Simulation summary

## Ga1 Ni1 Ti2 (space group P4/mmm)
DFT (r2SCAN) results
formation energy: -0.42 eV per atom

## Ge3Si13 (space group P1)
DFT (r2SCAN) results
electron density of states mass: 1.0 m_e
effective density of conduction states at 300 K: 2.5e+19 per cm³
distance to the next conduction band: 0.16 eV
hole mass: 0.32 m_e
hole density of states mass: 0.98 m_e
effective density of valence states at 300 K: 2.4e+19 per cm³

## ZnCr2O4 (zinc chromite) (space group Fd-3m)
r²SCAN+U results
electrons per atom (filled shells, Zn 3d): 9.9
band centre from the valence band top (filled shells, Zn 3d): -5.17 eV
electrons per atom (filled shells, Cr 3d): 4.1
band centre from the valence band top (filled shells, Cr 3d): -2.21 eV
electrons per atom (filled shells, O 2p): 5.1
band centre from the valence band top (filled shells, O 2p): -3.81 eV

## La12 Ni6 O25 (space group C222)
r²SCAN+U results
shear modulus: 66.7 GPa
Young's modulus: 174 GPa
Poisson ratio: 0.30
density: 7.01 g/cm³
hydrostatic bulk modulus: 146 GPa
universal anisotropy index: 0.62

## Co3Rh (space group Pmm2)
DFT (r2SCAN) results
permittivity at 633 nm (ε1): -9.1
permittivity at 633 nm (ε2): 34

## O4 Ru1 Sr1 (space group I41/amd)
DFT (r2SCAN) results
quadrupole coupling size (Ru): 61.6 MHz
highest NQR line (Ru): 18.5 MHz
field gradient Vzz (O): 9.46 ×10²¹ V/m²
field gradient's asymmetry (O): 0.03
quadrupole coupling size (O): 5.86 MHz
highest NQR line (O): 1.76 MHz

## Ca1 Ni2 O4 (space group C2/m)
r²SCAN+U results
magnetic moment: 0.29 μB per atom

## F6 Ir1 K1 Tl1 (space group P-31c)
hybrid DFT (HSE06) results
sizes of the largest moments within atomic spheres (Ir): 0.54 μB

## Cs2TaBr2Cl4 (space group I4/mmm)
r²SCAN+rVV10 results
volume: 31.2 Å³ per atom

## Ba1 Cd2 F7 (space group I4/mmm)
DFT (r2SCAN) results
unscreened plasma energy of free electrons: 1.06 eV
least unscreened plasma energy over polarisations: 0.95 eV
lowest plasmon: 1.39 eV
width of clear window above plasmon: 8.42 eV
sunlight absorbed by an opaque piece: 84 %
daylight through a 10 nm film: 96 %

## Br6 Cs1 Na2 Sb1 (space group R3)
r²SCAN+rVV10 results
field gradient Vzz (Cs): 5.33 ×10²¹ V/m²
field gradient's asymmetry (Cs): 0.00
quadrupole coupling size (Cs): 0.442 MHz
highest NQR line (Cs): 0.095 MHz
field gradient Vzz (Sb): -2.71 ×10²¹ V/m²
field gradient's asymmetry (Sb): 0.00

## CaPd3Si2 (space group P6/mmm)
DFT (r2SCAN) results
states at the Fermi level per eV per atom of its element (Ca 3d): 0.43
states at the Fermi level per eV per atom of its element (Pd 4d): 0.19
states at the Fermi level per eV per atom of its element (Si 3p): 0.41